Computed values

Calculations on Ti2TaP6TeO24 (space group R3) with r2SCANh yield a volume of 14 Å³ per atom.